Computed values

compound & system & functional & remark & result \\
\hline
Si$_{0.5}$Ge$_{0.5}$(100) terminated by Si(OH)–Ge(H) dimers, on alternate sides of the row & etch step (*GeH)(*Si)2Si(OH) + HCl(g) → (*GeH)(*Si)SiCl(OH) + *SiH (HCl breaking the Si-Si back bond), r(Si–O) 1.66 Å, r(Si–Si) 2.35 and 2.37 Å, r(Si–Ge) 2.47 Å in the initial state, 1.22 nm² cell & ωB97M-V//r2SCAN+rVV10 & r2SCAN+rVV10 missed its lab check on barriers; a lower path may exist; one random arrangement of the alloy & activation barrier (from the adsorbed state) 1.67 eV; transition-state energy (relative to the separated reactants) 1.25 eV; reverse barrier 2.00 eV \\
α-cristobalite SiO2(101) with 4.9 single silanols per nm² & etch step (*NH)SiF(CH3)2 + HF(g) → *NH2 + SiF2(CH3)2(g) (HF breaking the last Si-N back bond), 1.63 nm² cell & HSE06-D3(BJ)//r2SCAN+rVV10 with a ωB97M-V cluster correction & r2SCAN+rVV10 missed its lab check on barriers & activation barrier (from the adsorbed state) 0.62 eV; transition-state energy (relative to the separated reactants) 0.31 eV; reverse barrier (from the adsorbed products) 1.28 eV \\
β-Si$_3$N$_4$(0001) surface with 6.0 NH$_2$ and 6.0 NH groups per nm² & etch step (*N)2(*NH)Si(NH2) + HF(g) + H2O(g) → (*N)2SiF(NH2)···*NH2 + H2O(g) (HF adding across the Si-N back bond (to *NH), with H2O as the proton's relay), 1.50 nm² supercell & rev-vdW-DF2//r2SCAN+rVV10 & r2SCAN+rVV10 missed its lab check on barriers; a lower path may exist & activation barrier (from the adsorbed state) 1.27 eV; transition-state energy (relative to the separated reactants) -0.09 eV; reverse barrier (from an intermediate) 0.63 eV \\
otherwise clean 2×1-reconstructed Si(001) surface & reaction SnCl3* → SnCl2* + Cl* (decomposition of an adsorbed fragment; the group's Cl moves to a surface Si atom that is three or more bonds from its site, and its Sn atom bonds to a surface Si atom that is three or more bonds from its site) at neighbouring atoms of two dimers in one row (Si-SnCl3 and Si-Cl), cell area 2.36 nm² & rev-vdW-DF2//r2SCAN+rVV10 & r2SCAN+rVV10 missed its lab check on barriers; a state with two lone dangling bonds may have a lower, spin-polarized form; the surface rearranged as it relaxed & activation barrier 0.33 eV; reverse barrier 0.38 eV \\